Formula	Case	Theory	Remark	Result
Mo self-diffusion along the Σ3 (111)[1-10] symmetric tilt grain boundary in bcc Mo	-	r2SCAN	this method missed its lab check	migration barrier of the Mo vacancy (along [1-10]) 0.81 eV; migration barrier of the Mo vacancy (along [11-2]) 0.84 eV; migration barrier of the Mo self-interstitial (along [1-10]) 1.25 eV; migration barrier of the Mo self-interstitial (along [11-2]) 1.25 eV
Mo self-diffusion along the metastable form of the coincidence interface of Mo(110) with two sheets of graphene	16 surface cells on 22 of graphene, rotated 6.2°, with graphene strained by -0.1% and -2.6%	rev-vdW-DF2	the same calculation in r2SCAN missed its lab check; an idealized interface; the clean interface may be only metastable	migration barrier of the Mo vacancy (along [-111]) 1.51 eV; migration barrier of the Mo vacancy (along [1-12]) 1.51 eV; migration barrier of the Mo self-interstitial (along [-111]) 0.83 eV; migration barrier of the Mo self-interstitial (along [1-12]) 0.83 eV
Mo self-diffusion along the coincidence interface of Mo(110) with TiN(001)	surface cell ratio 12:10, misorientation 26.2°, ε1 = -1.9% and ε2 = -4.1% in TiN	RPBE	the same calculation in r2SCAN missed its lab check; an idealized interface	migration barrier of the Mo vacancy (along [-111]) 1.16 eV; migration barrier of the Mo vacancy (along [1-12]) 1.53 eV; migration barrier of the Mo self-interstitial (along [-111]) 0.97 eV; migration barrier of the Mo self-interstitial (along [1-12]) 0.97 eV